{"compound": "antipolar orthorhombic (Pbca) ZrO2 with Lu on 12.5% of the cation sites and Nb on 12.5% of the cation sites", "system": "stress-free, one quasi-random Zr24Lu4Nb4O64 cell", "method": "HSE06 on r2SCAN+rVV10 geometries", "remark": "not checked against measurements", "calculated electronic band gap (counting any defect levels) [eV]": 4.5}
{"compound": "the 180° domain wall on (11-20) in wurtzite BN", "system": "the armchair inversion boundary", "method": "r2SCAN+rVV10", "remark": "not checked against measurements; small changes of the gap are unreliable", "calculated electronic band gap (of a single domain, on the supercell's k-mesh) [eV]": 5.7, "calculated electronic band gap (with the walls, on the supercell's k-mesh) [eV]": 5.6, "VBM energy measured from the VBM of a single domain [eV]": -0.03, "change in conduction band minimum from the single-domain value [eV]": -0.06}
{"compound": "ZrO2 in the tetragonal P42/nmc structure with La replacing 6.25% of the cations and H replacing 3.12% of the anions", "system": "σ = 0, single SQS configuration, Zr30La2O62H2", "method": "DFT (PBEsol)", "remark": "not checked against measurements", "calculated electronic band gap (counting any defect levels) [eV]": 3.6}
{"compound": "wurtzite Al0.67Sc0.33N with La on 16.7% of the cation sites", "system": "(0001) film at -1% biaxial strain, one quasi-random Al24Sc16La8N48 cell", "method": "r2SCAN meta-GGA", "remark": "the same calculation in HSE06 missed its lab check", "calculated electronic band gap (counting any defect levels) [eV]": 2.5}
{"compound": "polar orthorhombic Hf0.5Zr0.5O2 (space group 29) with cation-site Al at 6.25% and compensating O vacancies on 1.56% of the O sublattice", "system": "(111) film, +1% biaxial strain, Hf15Zr15Al2O63 SQS cell, homogeneous polarization switching with polar and spacer layers interchanged", "method": "HSE06 on r2SCAN+rVV10 geometries", "remark": "the band's highest image may be no saddle; another path to the same state is lower", "calculated electronic band gap (at the transition state) [eV]": 5.2}
{"compound": "wurtzite AlN co-doped with Mg (16.7% of cation sites) and Ti (16.7% of cation sites)", "system": "(0001) film, -1% biaxial strain, one Al32Mg8Ti8N48 SQS", "method": "DFT (PBEsol)", "remark": "the same calculation in HSE06 missed its lab check", "calculated electronic band gap (counting any defect levels) [eV]": 1.5}
{"compound": "polar orthorhombic (Pca21) HfO2", "system": "(111) film at 0% biaxial strain, uniform polarization reversal with oxygen crossing the cation planes, through Pbcm", "method": "HSE06 on r2SCAN+rVV10 geometries", "calculated electronic band gap (at the transition state) [eV]": 5.9}
{"compound": "Hf0.5Zr0.5O2 in the polar orthorhombic Pca2_1 structure with Gd replacing 6.25% and Si replacing 3.12% of the cations, charge-balanced by vacancies on 1.56% of the O sites", "system": "σ = 0, single SQS configuration, Zr15Hf14Gd2SiO63", "method": "HSE06 on r2SCAN+rVV10 geometries", "remark": "not checked against measurements; 4f levels left out", "calculated electronic band gap (counting any defect levels) [eV]": 5.2}
{"compound": "8-formula-unit cell of α-PbO2-phase TiO2 containing 1 Ga and 1 P in place of Ti atoms", "system": "stress-free P1 structure, lowest-energy arrangement identified", "method": "HSE06 on r2SCAN+rVV10 geometries", "remark": "not checked against measurements; the α-PbO2-type cell is partly reconstructed; the α-PbO2-type cell's phonons weren't tested", "calculated electronic band gap [eV]": 4.2}
{"compound": "tetragonal (P42/nmc) Hf0.25Zr0.75O2 with Sr on 3.12% of the cation sites and compensating vacancies on 1.56% of the O sites", "system": "stress-free, one quasi-random Zr24Hf7SrO63 cell", "method": "DFT (PBEsol)", "remark": "not checked against measurements; the tetragonal cell is distorted, and is tetragonal only on average", "calculated electronic band gap (counting any defect levels) [eV]": 4.0}
{"compound": "vacancy-compensated Al-doped Pca2₁ HfO2 (Al on 6.25% of cation sites, vacancies on 1.56% of O sites) with the dopants filling adjacent cation planes normal to b in turn", "system": "unclamped Hf30Al2O63 supercell, homogeneous polarization inversion via centrosymmetric Pbcm, O shifting across the cation planes", "method": "HSE06 on r2SCAN+rVV10 geometries", "calculated electronic band gap (at the transition state) [eV]": 5.0}
{"compound": "rutile TiO2 with 2 N for O and 1 O vacancy in 16 formula units", "system": "lowest arrangement found, stress-free, space group Cm", "method": "HSE06 on r2SCAN+rVV10 geometries", "remark": "not checked against measurements", "calculated electronic band gap [eV]": 3.2}
{"compound": "Te-doped polar orthorhombic Hf0.5Zr0.5O2 (Pca2₁) with Te on 6.25% of cation sites", "system": "σ = 0, single SQS configuration, Hf15Zr15Te2O64", "method": "HSE06 hybrid DFT", "remark": "not checked against measurements", "calculated electronic band gap (counting any defect levels) [eV]": 4.6}
{"compound": "1L-GaS on polar 1L-Ga2S3 (α-In2Se3 type)", "system": "cells: 1×1 on 1×1, strained to fit: polar layer, polar-layer dipole: away from GaS, contact side: sixfold (CN = 6)", "method": "HSE06 on r2SCAN+rVV10 geometries", "remark": "not checked against measurements", "calculated electronic band gap [eV]": 2.0}
{"compound": "rutile TiO2", "system": "(101) film strained 50% of the way to the lattice of WO2, space group P1", "method": "HSE06 on r2SCAN+rVV10 geometries", "remark": "not checked against measurements; its symmetry isn't settled", "calculated electronic band gap [eV]": 3.5}
{"compound": "charge-compensated Co-doped tetragonal ZrO2 (P42/nmc) with Co on 3.12% of cation sites and vacancies on 1.56% of O sites", "system": "σ = 0, single SQS configuration, Zr31CoO63", "method": "r2SCAN+rVV10", "remark": "not checked against measurements", "calculated electronic band gap (counting any defect levels) [eV]": 2.4}
{"compound": "layer-ordered Si-doped m-HfO2 (P21/c, 12.5% of cations, consecutive cation planes filled in turn normal to the polar phase's a direction)", "system": "no external stress, supercell composition Hf28Si4O64", "method": "HSE06 hybrid DFT", "remark": "not checked against measurements", "calculated electronic band gap (counting any defect levels) [eV]": 5.5}
{"compound": "polar orthorhombic (Pca21) Hf0.5Zr0.5O2 with Ga on 6.25% of the cation sites and compensating vacancies on 1.56% of the O sites", "system": "(111) film at +1% biaxial strain, one quasi-random Hf15Zr15Ga2O63 cell, uniform polarization reversal through the tetragonal structure", "method": "HSE06 on r2SCAN+rVV10 geometries", "remark": "the tetragonal structure is distorted", "calculated electronic band gap (at the transition state) [eV]": 5.2}
{"compound": "ZrO2:Ti (6.25 cat%) in the monoclinic P21/c phase", "system": "εxx = εyy = -1% referred to the polar phase's (001) plane, this phase's own lowest-energy orientation, one SQS realization, Zr30Ti2O64", "method": "HSE06 on r2SCAN+rVV10 geometries", "remark": "not checked against measurements", "calculated electronic band gap (counting any defect levels) [eV]": 4.8}
{"compound": "polar orthorhombic (Pca21) HfO2 with Er on 12.5% of the cation sites and compensating vacancies on 3.12% of the O sites", "system": "stress-free, one quasi-random Hf28Er4O62 cell", "method": "HSE06 hybrid DFT", "remark": "not checked against measurements; 4f levels left out", "calculated electronic band gap (counting any defect levels) [eV]": 5.4}
{"compound": "tetragonal (P42/nmc) HfO2 with Zr on 75% of the cation sites, with the dopants filling adjacent cation planes in turn, normal to the polar phase's c axis", "system": "stress-free, Zr24Hf8O64 cell", "method": "DFT (PBEsol)", "calculated electronic band gap (counting any defect levels) [eV]": 4.1}
{"compound": "tetragonal (P42/nmc) HfO2 with Dy on 18.8% of the cation sites and compensating vacancies on 4.69% of the O sites", "system": "stress-free, one quasi-random Hf26Dy6O61 cell", "method": "DFT-LDA", "remark": "not checked against measurements; the tetragonal cell is distorted, and is tetragonal only on average; nearer to cubic than to tetragonal; 4f levels left out", "calculated electronic band gap (counting any defect levels) [eV]": 4.1}
{"compound": "polar orthorhombic ZrO2 (space group 29) with cation-site Nd at 6.25% and compensating O vacancies on 1.56% of the O sublattice", "system": "σ = 0, single SQS configuration, Zr30Nd2O63", "method": "HSE06 on r2SCAN+rVV10 geometries", "remark": "not checked against measurements; 4f levels left out", "calculated electronic band gap (counting any defect levels) [eV]": 4.8}
{"compound": "wurtzite-structure BeO with 41.7% of its cation sites occupied by Mg", "system": "σ = 0, single SQS configuration, Be28Mg20O48", "method": "HSE06 hybrid DFT", "remark": "this method missed its lab check", "calculated electronic band gap (counting any defect levels) [eV]": 6.3}